compound, case, method, remark, ΔE relative to wurtzite [meV per formula unit]
rock salt-type Ga₀.₇₅Sc₀.₂₅N:Gd (4.17% of cations), "stress-free, one quasi-random Ga34Sc12Gd2N48 cell", LDA, the same calculation in r2SCAN+rVV10 missed its lab check, 425.6